DFT results

1. the reaction cyclo[CCCHCHCH]* → CCHCHCHC* on Ru(10-11): r2SCAN+rVV10//rev-vdW-DF2 (remark: not checked against measurements) reaction energy (each species adsorbed separately) -1.11 eV
2. gas-phase dissociative ionization e⁻ + CuCp(CNMe) → Cu(CNMe) + Cp⁺ + 2 e⁻, CNMe: methyl isocyanide: B2GP-PLYP-D3(BJ)//ωB97X-D3(BJ) (remark: not checked against measurements) thermochemical threshold energy at 0 K 12.14 eV
3. amorphous InGaZnO<sub>4</sub> cooled from the melt at 270 K/ps, O vacancy holding one H (charge 0; as H on metal; the missing O was bonded to 2 In and 1 Ga; nearest metals In at 2.0 Å, Zn at 2.2 Å, Zn at 2.6 Å, Zn at 2.7 Å and Ga at 2.9 Å): DFT (r2SCAN) (remark: not checked against measurements; a learned potential made the glass; it may ionize in a larger cell) standard deviation of the whole ESR pattern from In, Ga and H hyperfine splittings 613.4 mT, standard deviation of the whole ESR pattern from In, Ga and H hyperfine splittings (without the nucleus that adds most) 15.2 mT, participation ratio of the spin (as a share of a cell of about 170 atoms) 0.031
4. one Ga atom on free-standing monolayer h-BN with a 21.8° tilt boundary of pentagons and heptagons, with B-B bonds, where it lands from below: r2SCAN+rVV10 Bader charge of Ga 0.40 e, Hirshfeld moment of Ga 0.36 μB, net spin moment 1 μB, shortest Ga-B distance 2.47 Å
5. rutile SnO<sub>2</sub> (P4<sub>2</sub>/mnm, #136), Ge-for-Sn substitution (Ge<sub>Sn</sub>), neutral, 1e20 defects/cm³: HSE06 (partly with r2SCAN force constants) + T-matrix and Boltzmann transport (remark: the same calculation in r2SCAN missed its lab check) mean phonon-defect scattering rate from the mass change alone (1.5 THz) 0.12 ns⁻¹, mean phonon-defect scattering rate from the mass change alone (2 THz) 0.41 ns⁻¹, mean phonon-defect scattering rate from the mass change alone (3 THz) 2.8 ns⁻¹, mean phonon-defect scattering rate from the mass change alone (4 THz) 16 ns⁻¹, mean phonon-defect scattering rate from the mass change alone (6 THz) 28 ns⁻¹, mean phonon-defect scattering rate from the mass change alone (8 THz) 19 ns⁻¹
6. ionizing collision of an electron with a free CFBr molecule producing CF + Br⁺ + 2e: PBE0-D3(BJ)//ωB97X-D3(BJ) thermochemical threshold energy at 0 K 14.51 eV
7. amorphous 5:1:3 indium-gallium-zinc oxide, In atom (bonded to 6 O; to 5 O without the defect; 3.36 Å from the defect) at an O vacancy holding two H (charge 0; as two H on metals; the missing O was bonded to 3 In and 1 Ga; nearest metals Ga at 1.9 Å, In at 2.3 Å, In at 2.3 Å, In at 2.4 Å and In at 3.5 Å): LAK on r2SCAN geometries (remark: such values missed their lab check, which had only other elements; a learned potential made the glass; the sign means little, as η is near 1) quadrupole coupling C_Q of ¹¹⁵In 252 MHz
8. a shorted capacitor of wurtzite GaN (0001) between WSi2(110) electrodes, 8 cation planes thick, tetragonal WSi2 strained to fit the film, abrupt single-domain model, at the interface that the polarization points toward: r2SCAN+rVV10 (remark: not checked against measurements; the electrode is strained by up to 6.1%; an electrode reconstructed) distance from the film's outermost cations to the electrode's first plane 2.46 Å, buckling of the electrode's first plane 0.39 Å, Bader charge of the nearer half of the electrode -0.86 e/nm², mean Bader charge of the film's outermost N -1.57 e, greatest height of the film's N beyond its outermost cations -0.62 Å
9. aqueous conversion of [CeCl2(H2O)7]⁺ (capped square antiprismatic, doublet) to [CeCl2(H2O)6]⁺ (square antiprismatic, doublet), balanced by liquid water: ωB97M-V/SMD//B3LYP-D4 with no outer waters (remark: not checked against measurements) standard Gibbs energy change at 25 °C 2.3 kJ/mol
10. FeSi-type RuSi, F interstitial (F<sub>i</sub>): hybrid DFT (HSE06) (remark: a lower state may be missing; a further charge may be stable; this method missed its lab check) highest stable charge 1 e, lowest stable charge 0.00 e
11. gas-phase reaction SiF(CH3)3 → C2H6 + SiFCH3: PBE0-D3(BJ) (remark: not checked against measurements) reaction enthalpy at 298 K 260.3 kJ/mol, reaction entropy at 298 K and 1 bar 160 J/(mol K)
12. CsCl-type IrAl, r2SCAN structure: DFT-PBEsol ballistic conductance per area (across the (001) plane) 0.343 ×10¹⁵ S/m², ballistic conductance per area (across the (110) plane) 0.323 ×10¹⁵ S/m², ballistic conductance per area (across the (111) plane) 0.326 ×10¹⁵ S/m²
13. clean molybdenum (110) surface, reaction AcOH → C2H3O* + O* + H* (in which further bonds part too; AcOH = acetic acid), 1.12 nm² cell: r2SCAN+rVV10 (remark: not checked against measurements; other bonds change too) reaction energy (from the separated reactants to the adsorbed products) -4.46 eV
14. alpha-Al2O3 (R-3c), N migration by the interstitial mechanism, path: the lowest for long-range travel, charge +3: DFT (r2SCAN) (remark: depends on the cell's size; not checked against measurements) migration barrier 2.94 eV, migration volume (positive if pressure raises the barrier) 5.0 Å³, slope of the migration barrier with tensile biaxial strain in the (001) plane -358 meV/%, slope of the migration barrier with tensile strain under uniaxial stress along [100] (minimum over orientations) -188 meV/%, slope of the migration barrier with tensile strain under uniaxial stress along [100] (maximum over orientations) -34 meV/%
15. gas-phase protolysis Pt(CH3)2(cod) + CH3OH → Pt(CH3O)(CH3)(cod) + CH4, cod: 1,5-cyclooctadiene: r2SCAN-D4//ωB97X-D3(BJ) (remark: the same calculation in ωB97M-V missed its lab check on activation energies) activation enthalpy at 298 K (from separated reactants, singlet path) 103.8 kJ/mol
16. 3C-SiC (F-43m, #216), Ba-for-Si substitution (Ba<sub>Si</sub>): hybrid DFT (HSE06) highest stable charge 2 e, lowest stable charge -1 e
17. bare Ag(111) substrate, ordered monolayer of the thiol C2H6S (R-SH → RS* + ½ H2, R = ethyl), 5.56 molecules per nm², 2 per cell: optB88-vdW on rev-vdW-DF2 geometries (remark: not checked against measurements; without the metal adatoms that real thiolates bind) reaction energy per molecule (from the uncoated surface and the gas, negative if favourable) -0.80 eV
18. interstitial O<sub>2</sub> in amorphous In-Ga-O (In:Ga = 1:5), at a site beside a void where it rests at charge 0 as a triplet O2 molecule, with O bonded to no metal, and O bonded to no metal: DFT (r2SCAN) (remark: a learned potential made the glass; not checked against measurements, and a related check on crystals missed; one site in one model) transition level below conduction band (0/-1) 0.90 eV
19. CaNi4Sn2 (I4/mcm), r2SCAN structure: r2SCAN + SOC + Boltzmann transport with a constant relaxation time (remark: the same calculation in r2SCAN missed its lab check on Hall coefficients for a constant mean free path; so anisotropic that a polycrystal's value can lie far from the mean) ordinary weak-field Hall coefficient at 295 K (negative if electron-like) (field along a) -0.031 ×10⁻¹⁰ m³/C, ordinary weak-field Hall coefficient at 295 K (negative if electron-like) (field along c) -3.67 ×10⁻¹⁰ m³/C, ordinary weak-field Hall coefficient at 295 K (negative if electron-like) (averaged over directions) -1.24 ×10⁻¹⁰ m³/C
20. the gas-phase dissociation CuCp(PF3)⁺ → CuCp⁺ + PF3: ωB97M-V//ωB97X-D3(BJ) (remark: not checked against measurements) dissociation energy at 0 K 1.43 eV
21. alpha-quartz SiO<sub>2</sub>, B–vacancy defect pair (B<sub>Si</sub>–V<sub>O</sub>), charge +1, atom: B with 3 O at 1.35 to 1.37 Å, part of the defect: PBEsol ΔSCF on r2SCAN geometries (remark: such values missed their lab check, which had only other elements; an unsure alignment) core-level B 1s binding-energy shift (relative to B on Si's site at charge -1) 2.02 eV
22. the sublimation 1/4 W4Cl16S4(s) → WCl4S(g), molecular crystal, space group P21/c, 2 formula units per primitive cell: r2SCAN-D4//rev-vdW-DF2 (remark: the same calculation in rev-vdW-DF2 missed its lab check on differences between like compounds) static sublimation energy (no vibrations) 74.7 kJ/mol, sublimation enthalpy at 298 K 69.7 kJ/mol
23. hexagonal La2O3 (P-3m1), interstitial H, net spin 0 μB at charge +1 and 1 μB at charge 0: DD-r2SCAN (remark: one charge is never the lowest (negative U)) transition level above valence band (+1/0) 5.31 eV, transition level below conduction band (+1/0) 0.72 eV
24. wurtzite GaN with Lu on 33.3% of the cation sites, (0001) film at +1% biaxial strain, one quasi-random Ga32Lu16N48 cell: HSE06 on r2SCAN+rVV10 geometries (remark: this method missed its lab check) calculated band gap (counting any defect levels) 3.07 eV
25. vacant O site in amorphous In–Ga–Zn oxide (In:Ga:Zn = 1:3:6), mean over 3 sites with 4 Zn around the O site: hybrid DFT (HSE06) (remark: a learned potential made the glass; not checked against measurements) lowest single-hop barrier (charge +2, the vacancy moves) 0.54 eV
26. TaN (Fm-3m, #225), hydrogen atoms randomly occupying nitrogen lattice sites, 2.9 per 100 lattice sites, or 6% of the N sites: DFT-PBEsol (remark: the perfect host distorts too; part may come from the host's own distortion) root-mean-square displacement of the atoms from their lattice sites 0.14 Å, largest principal strain against the perfect crystal at equal volume (in any cell, uncertain by up to 2 points) 1.9 %
27. metal-ferroelectric-metal stack of (001)-oriented P4mm KNbO<sub>3</sub> and V(001) electrodes at zero bias, 17 cation planes thick, ending in NbO2, bcc V strained to fit the film, abrupt single-domain model: RPBE on r2SCAN+rVV10 geometries (remark: the same calculation in r2SCAN+rVV10 missed its lab check; the electrode is strained by up to 5.8%; sensitive to spin; carriers spilled into the film in r2SCAN+rVV10, so barriers and fields reflect a pinned band edge, not the interface; includes any change in the interface's bonding) change in the electron barrier on polarization switching (pointing away from the electrode minus toward it) 0.70 eV
28. the reaction IrH(CO)4(g) + 2 O2(g) → Ir(s) + 4 CO2(g) + 1/2 H2(g): ωB97M(2) with measured sublimation enthalpies (remark: the same calculation in ωB97M-V missed its lab check) reaction enthalpy at 298 K -9.33 eV
29. wurtzite AlN containing 16.7 at.% scandium relative to total cations, (0001) film at -3% biaxial strain, one quasi-random Al40Sc8N48 cell: r2SCAN+rVV10 (remark: not checked against measurements) static permittivity perpendicular to c (at fixed strain) 8.31, static permittivity along c (at fixed strain) 9.88
30. amorphous ternary oxide containing indium and zinc in a mole ratio of 5 to 1, In atom (neighbours O at 2.07, 2.10, 2.20, 2.22 and 2.23 Å; H at 2.11 Å; nearest metal Zn at 2.96 Å; 2.07 Å from the defect) at an O vacancy holding two H (charge +1; as two H on metals; the missing O was bonded to 3 In; nearest metals In at 2.1 Å, In at 2.1 Å, In at 2.2 Å, Zn at 3.3 Å and Zn at 3.4 Å): DFT (r2SCAN) (remark: a learned potential made the glass; the structure isn't a minimum in HSE06; this method's Ga and In couplings were 30 to 70% too small in two measured radicals; the isotropic part lacks core polarization; this form is never the stable one in HSE06) isotropic ¹¹⁵In hyperfine coupling -39.1 MHz, principal ¹¹⁵In hyperfine value (smallest in size) -37.0 MHz, principal ¹¹⁵In hyperfine value (middle in size) -39.0 MHz, principal ¹¹⁵In hyperfine value (largest in size) -41.3 MHz
31. Al(N(CH3)2)2 adsorbed on Al-terminated θ-CuAl2(001) precovered with 13.7 O per nm², 1.46 nm² cell: rev-vdW-DF2 (remark: the surface itself rearranges; the layer rearranges into a higher form than its reference, and a lower one may exist; the layer has a lower arrangement that the search missed; may include a further rebuilding of the surface) shortest bond from adsorbate Al to surface Al 2.80 Å, shortest bond from adsorbate N to surface Al 1.98 Å, longest Al-N bond length within the adsorbate 1.99 Å, longest C-N bond length within the adsorbate 1.49 Å
32. electron-impact cracking of SiHClBr gas to SiHCl⁺ + Br + 2e⁻: r2SCAN-D4//ωB97X-D3(BJ) (remark: not checked against measurements) thermochemical threshold energy at 0 K 11.91 eV